formula	symmetry	system	method	remark	result
CoFe2B3	No. 2	-	r²SCAN	-	ΔEf -0.24 eV/atom
Li3Ca3RhPd2	P-62m	(10-10) surface, another cut	r2SCAN+rVV10	-	surface formation energy 0.90 J/m2
CaPdTe	F-43m	-	r2SCAN+rVV10	-	ΔEf -1.19 eV/atom
Ta3Sm2NdO12	No. 15	-	r²SCAN	4f moments left out	net magnetic moment μ 0.00 μB per atom